DFT results

[r2SCAN+U] MnP4O11 in P2_1/c, at 300 K: κL along a in a single 100 nm grain = 1.0 W/m·K, lattice contribution to the thermal conductivity along c within one grain of size 100 nm = 1.2 W/m·K
[r2SCAN+U] mikasaite (Fe2(SO4)3), at 300 K: κL along a in a single 100 nm grain = 1.6 W/m·K, intragranular κ_lat along the b axis (grain size 100 nm) = 1.6 W/m·K, lattice contribution to the thermal conductivity along c within one grain of size 100 nm = 1.6 W/m·K
[DFT-r2SCAN] AgP2O6 in Cmcm, at 300 K: κL along a in a single 100 nm grain = 3.0 W/m·K, intragranular κ_lat along the b axis (grain size 100 nm) = 3.4 W/m·K, lattice contribution to the thermal conductivity along c within one grain of size 100 nm = 8.5 W/m·K
[DFT-r2SCAN] Na2Zn(PO4)(OH) in P2_1/c, at 300 K: κL along a in a single 100 nm grain = 1.5 W/m·K, intragranular κ_lat along the b axis (grain size 100 nm) = 1.5 W/m·K
[r2SCAN+U] NiCr3(SO4)6 in R3, at 300 K: κL along a in a single 100 nm grain = 1.3 W/m·K, intragranular κ_lat along the b axis (grain size 100 nm) = 1.3 W/m·K, lattice contribution to the thermal conductivity along c within one grain of size 100 nm = 1.4 W/m·K
[r2SCAN+U] Ag2MnTeO6 in R3, at 600 K: κL along a in a single 100 nm grain = 1.5 W/m·K, intragranular κ_lat along the b axis (grain size 100 nm) = 1.5 W/m·K, lattice contribution to the thermal conductivity along c within one grain of size 100 nm = 0.61 W/m·K
[DFT-r2SCAN] Sr2BN2I in P2_1/m, at 600 K: intragranular κ_lat along the b axis (grain size 100 nm) = 1.5 W/m·K
[DFT-r2SCAN] NaYP2O7 in P21, at 300 K: κL along a in a single 100 nm grain = 1.4 W/m·K, lattice contribution to the thermal conductivity along c within one grain of size 100 nm = 1.1 W/m·K
[r2SCAN+U+rVV10] Mn(SO4)2 in C2/m, at 300 K: κL along a in a single 100 nm grain = 1.3 W/m·K, intragranular κ_lat along the b axis (grain size 100 nm) = 0.66 W/m·K, lattice contribution to the thermal conductivity along c within one grain of size 100 nm = 12 W/m·K
[DFT-r2SCAN] GaPO3S in P1, at 600 K: κL along a in a single 100 nm grain = 2.7 W/m·K, intragranular κ_lat along the b axis (grain size 100 nm) = 2.8 W/m·K, lattice contribution to the thermal conductivity along c within one grain of size 100 nm = 3.7 W/m·K
[DFT-r2SCAN] NaZn(CO3)(OH) in Pc, at 300 K: κL along a in a single 100 nm grain = 2.2 W/m·K, intragranular κ_lat along the b axis (grain size 100 nm) = 1.1 W/m·K
[DFT-r2SCAN] Ba3Rh(CN)3 in P63/m, at 300 K: κL along a in a single 100 nm grain = 1.1 W/m·K, intragranular κ_lat along the b axis (grain size 100 nm) = 1.1 W/m·K, lattice contribution to the thermal conductivity along c within one grain of size 100 nm = 2.5 W/m·K